| formula | space group | theory | result |
|---|---|---|---|
| orthorhombic NiYGe2 | Cmcm | r²SCAN | orbital-resolved DOS at EF for Y 4d (eV⁻¹ per Y atom) 0.47; orbital-resolved DOS at EF for Ni 3d (eV⁻¹ per Ni atom) 0.45; orbital-resolved DOS at EF for Ge 4s (eV⁻¹ per Ge atom) 0.057; orbital-resolved DOS at EF for Ge 4p (eV⁻¹ per Ge atom) 0.23 |
| tetragonal ThSiS | I4/mmm | r²SCAN | orbital-resolved DOS at EF for Th 6d (eV⁻¹ per Th atom) 0.12; orbital-resolved DOS at EF for Th 5f (eV⁻¹ per Th atom) 0.11; orbital-resolved DOS at EF for Si 3p (eV⁻¹ per Si atom) 0.16; orbital-resolved DOS at EF for S 3p (eV⁻¹ per S atom) 0.020 |